Computed values

| crystal | symmetry | theory | lowest zone-center optical phonon frequency (negative if imaginary) [1/cm] |
|---|---|---|---|
| intermetallic Ni7Al | I4/mmm | EAM (force field) | 159.5 |